Computed values

Within DFT-r2SCAN, interstitial H near the interface of HfO2/SiO2 on Si0.75Ge0.25(001) strained to Si (1.3 Å into the amorphous SiO2 from interface 1, the upper (001) face of Si0.75Ge0.25 against SiO2, bonded to 1 Si at charge +1, bonded to 1 Si at charge -1) (remark: one site in one model; one charge is only metastable; its rebonding leaves an atom further out short of a bond; not converged with the cell's size; the same calculation in HSE06 missed its lab check) is found to have a +1/-1 CTL relative to the Si0.75Ge0.25 VBM of -0.12 eV.
a Ge vacancy near the SiO2/Si0.75Ge0.25(110) interface (Si0.75Ge0.25 strained to Si) (2.9 Å deep in Si0.75Ge0.25 from interface 1, site coordinated by 1 Ge and 3 Si) was studied in HISS (remark: one site in one model; not converged with the cell's size; the same calculation in HSE06 missed its lab check), where its 0/-1 CTL relative to the Si0.75Ge0.25 VBM equals 0.69 eV.
Pt on Si's site near the interface of pseudomorphic Si0.75Ge0.25 on Si(001) (2.1 Å into the Si0.75Ge0.25 from interface 1, at a site bonded to 4 Si) was studied in DFT-r2SCAN (remark: one site in one model), where its 0/-1 CTL relative to the Si0.75Ge0.25 VBM equals 0.46 eV.